* CH2CH(O)CCH/Ir(100): rev-vdW-DF2 Bader charge on the adsorbate (net) -0.87 e, work-function difference between the surface with and without the adsorbate, one adsorbate per 1.19 nm² -0.66 eV, harmonic ν_max of the adsorbate 2996 cm^-1
* adsorbed H atom on the Si-terminated Mo3Si(110) surface precovered with 6.7 I atoms/nm², supercell area of 1.35 nm²: rev-vdW-DF2 Bader charge on the adsorbate (net) -0.36 e, work function change upon adsorption, ΔΦ 0.00 eV, harmonic ν_max of the adsorbate 1288 cm^-1